Computed values

Nickel-site manganese in rammelsbergite (NiAs$_2$) (25% Mn-doped) was studied in PBE, where its density of states within about 0.4 eV of the Fermi energy equals 0.342 states/eV per atom.